Computed values

[transition-state theory on r2SCAN+rVV10 (no better than guessing on published processes)] bare TiN(100) versus amorphous Si3N4 with 4.3 NH2 and 4.3 NH per nm², initial uptake of tricarbonyl(trimethylenemethane)ruthenium after the inhibitor CF3COOH (100 Pa; a full layer wherever it stays), precursor at 10 Pa (remark: this method missed its lab check on sticking probabilities; first steps on ideal surfaces, not a film's selectivity; one patch of a glass that a learned potential made; the slab has a lower form; this approach missed its lab check on selectivity; uptake on Si3N4 is rough; uptake on TiN(100) may be too low): log10 of the uptake rate on TiN(100) over that on Si₃N₄ at 150 °C = -51.2, log10 of the uptake rate on TiN(100) over that on Si₃N₄ at 250 °C = -41.8, log10 of the uptake rate on TiN(100) over that on Si₃N₄ at 350 °C = -35.5